{"formula": "Pb3Sn3WO12", "sg": "#146", "xc": "LDA", "remark": "doubtful: it includes the strain energy of another functional's geometry", "formation energy [eV per atom]": -1.8}
{"formula": "ordered CdS0.5Se0.5", "sg": "#24", "case": "-1% biaxial strain in the (001) plane", "xc": "PBEsol", "volume [Å³ per atom]": 26}
{"formula": "Li7TaS6", "sg": "R3", "xc": "LAK", "remark": "doubtful: it includes the strain energy of another functional's geometry", "formation energy [eV per atom]": -1.4}
{"formula": "EuGeSb2", "sg": "#156", "xc": "PBEsol", "formation energy [eV per atom]": 0.0}